Calculated properties

fcc nickel, at 4.5 GPa / PBEsol / calculated band gap Eg: 0.00 eV; vs experiment: Ni (Fm-3m) at ambient pressure: band gap = 0 eV (a metal, no gap)
HfZrSiO6 (P3m1) / SCAN (remark: doubtful: it includes the strain energy of another functional's geometry) / formation enthalpy: -3.10 eV/atom
InBAs2 (P-4m2) / PBEsol / electronic DOS in a window of about ±0.2 eV centered on the Fermi energy: 0.046 states/eV per atom / GH: 43.09 GPa / Hill-averaged Young's modulus: 110.1 GPa / C11: 140.5 GPa / C12: 38.27 GPa / C13: 58.88 GPa
Ba2Ta2O7 (Imma), +1.5% biaxial strain in the (010) plane / r2SCAN / volume: 15.1 Å³/atom
Cd2PCl (R3m), on the lattice of Cd2AsCl / PBEsol / mean nearest-neighbour (NN) spacing: 2.555 angstrom / average of the 4 shortest interatomic distances from the P site: 2.526 angstrom
KNaCrF5 (Cmcm) / PBE+U / a-axis lattice constant: 5.889 angstrom / b-axis lattice constant: 14.04 angstrom / lattice constant c: 5.926 angstrom
Sr2Cu3O5 (Immm), -1% biaxial strain in the (100) plane / PBEsol / calculated band gap Eg: 0.00 eV
ordered Mg0.75Zn0.25S (C2/m), -2.4% biaxial strain in the (010) plane / r2SCAN / mh* (harmonic average over directions): 0.647 m_e / strain energy Es: 11.82 meV atom⁻¹ / mean in-plane stress σ∥ (positive = tensile): -4.658 GPa
ZrNbHf2Si4 (Pmmm) / PBE (remark: doubtful: it includes the strain energy of another functional's geometry) / formation enthalpy: -0.47 eV/atom
FeNi2Zn (Pmmm) / PBE / total magnetic moment per atom: 0.90 μB per atom
ordered Hf0.5Zr0.5SSe (P3m1), +2.4% biaxial strain in the (0001) plane / PBE+D3(BJ) / effective mass of electrons: 0.63 m_e
B2AlSb3 (C2221) / PBEsol / volume: 21.2 Å³/atom
rhodochrosite (MnCO3) (R-3c), -1% biaxial strain in the (10-10) plane / LDA+U / effective mass of electrons: 1.23 m_e
WSe3 (P-1) / LDA / formation enthalpy: -0.09 eV/atom
Mg3CdZn2Se6 (P3m1), +1.12% shear strain between [1-100] and [0001] / PBE (remark: doubtful) / static dielectric constant: 9.2
ordered LaAl1.5In0.5 (Pmm2), +1% biaxial strain in the (001) plane / PBEsol / volume: 24.7 Å³/atom
beta-NaFeO2-type magnesium silicon nitride, +1.2% shear strain between [001] and [010] / WC / mh* (harmonic average over directions): 1.380 m_e
SrCaHfNbO6 (F-43m) / PW91 (remark: doubtful: it includes the strain energy of another functional's geometry) / formation enthalpy: -3.13 eV/atom
Ta4MoS10, ultrathin sheet, +1.6% biaxial strain in its plane / LDA / work function: 6.22 eV
TiV (Pm-3m) / PET-MAD-S 1.6 (machine-learned potential) / ΔE (vs. P-6m2 phase): -54.78 meV atom⁻¹
Al7P3As2Sb2 (R3m), -1.5% biaxial strain in the (0001) plane / WC / volume: 23.3 Å³/atom
LaBi2FeO6 (R3), at 20 GPa / LAK / maximum atom-resolved spin moment: 4.087 μB
Al4P3 (R-3m) / LDA (remark: doubtful) / electronic DOS in a window of about ±0.2 eV centered on the Fermi energy: 0.221 states/eV per atom
LaYAl2O6 (R32) / HSE06 / calculated smallest direct gap: 6.237 eV
BaPbSn2O6 (P4/mmm), +1.2% shear strain between [100] and [001] / PBEsol / strain energy Es: 0.527 meV atom⁻¹ / shear stress τ: 1.020 GPa
YAlO3 (yttrium orthoaluminate) (R-3c), -3.6% uniaxial strain along [0001], other dimensions held / PBEsol / softest optical mode frequency at q = 0 (negative if unstable): 85.88 cm-1
ordered In0.2Ga0.8P (I-4m2), on the lattice of InGa4As5 / revPBE+D3(BJ) / effective mass of electrons: 0.05 m_e
Cu6AlSn (Pmm2), -1.5% uniaxial strain along [001] / PBEsol / maximum first-shell bond length around tin: 2.684 angstrom / average transverse strain: 0.576 %
hexagonal lanthanum oxide, -1.6% biaxial strain in the (0001) plane / TPSS / effective mass of electrons: 1.22 m_e
ordered Ba0.5Sr0.5TiO3 (P4/mmm) / r2SCAN (remark: doubtful) / mh* (harmonic average over directions): 1.194 m_e
Ge4SSe3 (Pm), +1.2% biaxial strain in the (001) plane / rev-vdW-DF2 / calculated smallest direct gap: 0.979 eV
AlB5N4P2 (P3m1), at 1 GPa / RPBE / calculated band gap Eg: 0.00 eV